crystal; symmetry; system; functional; remark; result
elemental silicon (Si); -; defect pair of a substitutional Sn atom and a substitutional In atom, charge 0, spin 1/2, about C3v symmetry, nucleus: Si with 4 Si at 2.35 to 2.36 Å, 5.86 Å from the atom with the most spin, mean of 3 alike; PBEsol on HSE06 geometries; the isotropic part lacks core polarization; "isotropic part of the ²⁹Si hyperfine tensor -6.13 MHz; anisotropic HF interaction constant b for ²⁹Si (defined by A∥ = a + 2b) -1.93 MHz"
bond scission in Mo(NH3)(PF3)* to give Mo(PF3)* and NH3* on a β-Mo2N(001) slab terminated by Mo and N atoms; -; -; optB88-vdW//rev-vdW-DF2; "this method puts whole depositions too far uphill; the program warned about an electronic state"; energy change of the surface reaction, each species adsorbed on its own -0.05 eV
CO adsorbed on hydroxylated hexagonal La2O3(0001), with 10.0 OH per nm²; -; coverage 0.83 per nm², intact; HSE06-D3//r2SCAN+rVV10; "not checked against measurements; one of several forms of this termination; the surface is metastable, as it has a lower form"; E_ad (negative values indicate attraction to the surface) -0.30 eV
OH-terminated amorphous SiO2 (4.1 OH/nm²); -; reaction OH* + aniline → NHPh* + H2O (surface group's replacement), 1.45 nm² slab cell; r2SCAN+rVV10; one patch of a glass that a learned potential made; "Si-N bond length of the newly formed bond in the product 1.72 Å; H-O bond length of the newly formed bond in the product 0.99 Å"
isolated Mn⁰–Ni⁰ atom pair; -; state: lowest found, energy reference: free atoms; scalar-relativistic Hartree-Fock; not checked against measurements; "interaction energy at a separation of 1.2 Å 34.10 eV; interaction energy at a separation of 1.3 Å 23.64 eV; interaction energy at a separation of 1.4 Å 16.74 eV; interaction energy at a separation of 1.5 Å 12.18 eV; interaction energy at a separation of 1.6 Å 8.961 eV; interaction energy at a separation of 1.8 Å 4.909 eV"
Ni(Me-amd) adsorbed on Ni/Si-terminated NiSi(111); -; Me-amd: N,N'-dimethylacetamidinate; optB88-vdW//rev-vdW-DF2; the same calculation in rev-vdW-DF2 missed its lab check; formation energy ΔE_f with respect to solid nickel and gaseous CH4, NH3 and H2 1.83 eV
an isolated pair of neutral Ti and Cr atoms; -; lowest electronic state found, head-on collision, by centre-of-mass energy; scalar-relativistic r2SCAN; "not checked against measurements; r2SCAN's free Ti atom has a configuration that isn't the lowest in CCSD(T)"; "distance of closest approach at 1 eV 1.493 Å; distance of closest approach at 3 eV 1.409 Å; distance of closest approach at 10 eV 1.272 Å; distance of closest approach at 30 eV 1.100 Å; distance of closest approach at 100 eV 0.881 Å"
hafnium zirconate (HfZrO4); Pc, No. 7; Pt dopant on a Hf site, μ_tot(q = -3) = 1 μB, μ_tot(q = -4) = 0 μB; DD-r2SCAN; "it has rearranged away from the named sites; one charge is never the lowest (negative U); such values missed their lab check"; "energy released on relaxing charge state -3 from the equilibrium geometry of charge state -4 to its own 1.57 eV; energy released on relaxing charge state -4 from the equilibrium geometry of charge state -3 to its own 1.59 eV"
the gas-phase dissociation C3H6⁺ → CH3CHCH + H⁺; -; parent molecule: propene; ωB97M-V//ωB97X-D3(BJ); not checked against measurements; dissociation energy at 0 K 8.75 eV
an isolated pair of neutral Ag and I atoms; -; lowest electronic state found, head-on collision, by centre-of-mass energy; scalar-relativistic CCSD(T); "not checked against measurements; less sure, as one determinant describes the pair poorly"; distance of closest approach at 300 eV 0.989 Å
isolated Ge⁰–Ag⁰ atom pair; -; lowest-lying electronic state obtained; scalar-relativistic r2SCAN; -; "HOMO eigenvalue at an interatomic distance of 0.7 Å -5.14 eV; HOMO eigenvalue at an interatomic distance of 0.8 Å -5.72 eV; HOMO eigenvalue at an interatomic distance of 0.9 Å -5.53 eV; HOMO eigenvalue at an interatomic distance of 1 Å -5.06 eV; HOMO eigenvalue at an interatomic distance of 1.1 Å -5.39 eV; HOMO eigenvalue at an interatomic distance of 1.2 Å -5.19 eV"
a-Al2O3 with a surface OH coverage of 7.2 per nm²; -; "reaction O-H* + Ru(tmm)(CO)3 → O-Ru(CO)3(tmm·H)* (Ru(tmm)(CO)3 = tricarbonyl(trimethylenemethane)ruthenium) at a full inhibitor layer of (dimethylamino)trimethylsilane (bound by SiMe3(NMe2) + H* → SiC3H9* + C2H7N; 2.7 per nm²), less one molecule per cell,, surface cell area 1.11 nm², p = 10 Pa"; transition-state theory on optB88-vdW//r2SCAN+rVV10; "not checked against measurements; one patch of a glass that a learned potential made; the slab has a lower form; with estimated vibrations"; "Arrhenius parameter E_a for the rate constant from the adsorbed state at 250 °C 1.23 eV; decadic logarithm of the rate coefficient in s⁻¹ for reaction out of the adsorbed state at 250 °C 0.5; log10(k_−1/s⁻¹) for the reverse step at 250 °C 3.1; log10(forward TOF / s⁻¹) at 250 °C, without the back reaction -4.8"
lanthanum-doped zinc blende Al0.75Sc0.25N, 4.17 at.% on the cation sublattice; -; cell and ions relaxed to zero stress, single Al34Sc12La2N48 SQS cell; HSE06 on r2SCAN+rVV10 geometries; this method missed its lab check; calculated energy gap (counting any defect levels) 3.6 eV
bare TiN(100); -; "TiCl4 adsorbed on a full inhibitor layer of acetylacetone (enol) (bound by Hacac → C5H7O2* + ½ H2; 3.4 per nm²), less one molecule per cell,, 1.78 nm² cell"; rev-vdW-DF2//r2SCAN+rVV10; "not checked against measurements; it binds more strongly between the inhibitors; the adsorbed precursor is ionized, so this holds only at about one per cell"; molecular adsorption energy (negative if bound) -0.77 eV
Ti_Se in free-standing monolayer 2H-MoSe2; -; -; rev-vdW-DF2; "its spin or shape changed in this method; such values missed their lab check"; "trap level E_t − E_v (1-/0) 1.73 eV; trap depth E_c − E_t (1-/0) -0.23 eV; ε(0/-1) vs. vacuum -3.81 eV"
O vacancy in the vicinity of the a-InGa3Zn2O8/a-HfO2 interface; -; interface 1, depth 2.0 Å into a-HfO2, CN(Hf) = 3, CN(Zn) = 1; HSE06; "one site in one model; shallow levels aren't counted; includes a wider rearrangement of the stack; a lower structure may be missing"; equilibrium charge state over the entire bandgap of amorphous InGa3Zn2O8 2 e